Task: estimate the r2SCAN+rVV10//rev-vdW-DF2 result for the reaction SiH3Cl* → SiH3* + Cl* on Ni/Si-terminated NiSi(111) precovered with 1.9 (Cp) per nm² (1.54 nm² cell) (remark: the same calculation in rev-vdW-DF2 missed its lab check on clean surfaces' barriers; an adsorbed state may be short-lived).
Answer: activation barrier from the adsorbed reactant 0.17 eV

Task: estimate the optB88-vdW//rev-vdW-DF2 result for the dissociation of adsorbed H2O2 into adsorbed OOH and H on Mo(110) at an EtCp precoverage of 2.3 nm⁻² (slab cell with a surface area of 1.75 nm²) (remark: the same calculation in rev-vdW-DF2 missed its lab check on clean surfaces' barriers; an adsorbed state may be short-lived; only an estimate, as no saddle converged; the top lies below the separated reactants or products).
Answer: activation barrier from the adsorbed reactant -0.01 eV